First-principles data

amorphous Si3N4 with areal densities of 4.3 × 10¹⁴ NH2/cm² and 4.3 × 10¹⁴ NH/cm², surface N atom (bonded to 2 H and Si, and to Ga of the adsorbate; 0.9 Å below the adsorbate-free surface's top heavy atom) beside intact adsorbed GaMe3, adsorbed at a surface density of 0.86 × 10¹⁴ per cm²
functional: HSE06 ΔSCF on r2SCAN+rVV10 geometries
remark: its lab check passed, but had no case like this; one small patch, and a learned potential made the glass; the surface is metastable, as it has a lower form
N 1s core-electron binding energy (CEBE) from the adsorbate-free substrate's vacuum level on a scale anchored to one measured line: 403.06 eV
ΔBE(N 1s) vs. the substrate peak: 1.99 eV

α-cristobalite SiO2(101) surface with 4.9 single silanol groups per nm², N atom (in C7H12NZr; bonded to 2 C and Zr) of the adsorbed product of the step O-Zr(C5H5)(NMe2)2* → O-ZrH(C5H5)(NMe2)* + MeN=CH2 (earlier: ZrCp(NMe2)3 binds at O-H and loses NMe2 as HNMe2), adsorbed at a surface density of 0.61 × 10¹⁴ per cm²
functional: r2SCAN ΔSCF on r2SCAN+rVV10 geometries
remark: its lab check passed, but had no case like this; the product may have lower forms
N 1s core-electron binding energy (CEBE) from the adsorbate-free substrate's vacuum level on a scale anchored to one measured line: 403.61 eV